Calculated properties

Within ωB97M-V//ωB97X-D3(BJ), the gas-phase dissociation Se(OH)(OMe)⁻ → Se(OMe) + OH⁻ (remark: not checked against measurements) is found to have a dissociation energy at 0 K of 1.83 eV.
Within DFT (r2SCAN), an O atom (bonded to 1 Ga and 2 Zn; 3.33 Å from the defect) at an O vacancy holding two H (charge 0; as two H on metals; the missing O was bonded to 1 Ga and 2 Zn; nearest metals Ga at 1.8 Å, Zn at 2.0 Å, Zn at 2.8 Å, In at 2.9 Å and Ga at 3.7 Å) in low-density amorphous InGaZnO₄ (4.75 g/cm³) (remark: such values missed their lab check; a learned potential made the glass) is found to have an oxygen-17 quadrupolar coupling C_Q of 4.56 MHz and an EFG tensor asymmetry of 0.73.
Within a collision-limit estimate on PBE0-D3(BJ), the gas-phase reaction Nb(NtBu)(OiPr)3 → Nb(NtBu)(OiPr)2 + OiPr (remark: not checked against measurements) is found to have a log10(k∞,max/s⁻¹) at 200 °C of -27.0, a log10(k∞,max/s⁻¹) at 300 °C of -18.5 and a log10(k∞,max/s⁻¹) at 400 °C of -12.5.
the gas-phase dissociative electron attachment e⁻ + SnCl2(AsH3) → SnCl2⁻ + AsH3 was studied in ωB97M-V//ωB97X-D3(BJ) (remark: not checked against measurements), where its minimum energy thermochemically required for the reaction at 0 K equals -1.28 eV.
Within HSE06-D3//r2SCAN+rVV10, H₂O/h-BN (freestanding monolayer) (intact molecule, surface coverage 0.74 nm^-2) (remark: not checked against measurements) is found to have an adsorption energy, defined as E(adsorbate/surface) − E(surface) − E(free adsorbate) of -0.13 eV.
Within rev-vdW-DF2, Ir(CH₂CHCH)(CO)₃* → Ir(CO)₃* + CH₂CHCH* on Ir(211) (remark: this method puts whole depositions too far uphill) is found to have a surface reaction energy ΔE, each adsorbate in its own cell of -1.57 eV.
the reaction Mo(PF3)6(g) + 4 SiH3Cl(g) → MoSi2(s) + 6 PF3(g) + 2 SiCl2(g) + 6 H2(g) was studied in RPBE//rev-vdW-DF2 (remark: this method missed its lab check, putting depositions too far uphill), where its ZPE-uncorrected reaction energy (electronic energies only) equals 3.01 eV, its Gibbs free energy of reaction at 200 °C and 1 bar partial pressure of each gas equals -3.78 eV, its Gibbs free energy of reaction at 300 °C and 1 bar partial pressure of each gas equals -5.04 eV and its Gibbs free energy of reaction at 400 °C and 1 bar partial pressure of each gas equals -6.30 eV.
Within r2SCAN+rVV10, Hf(OEt)4 adsorbed on Si(100)-(2×1), with one Cl on each dimer atom (intact molecule, surface coverage 0.42 nm^-2) (remark: at best metastable, as a reacted form is lower in r2SCAN+rVV10) is found to have a net QTAIM charge of the adsorbate of 0.01 e and a vacuum level shift upon adsorption of -0.22 eV.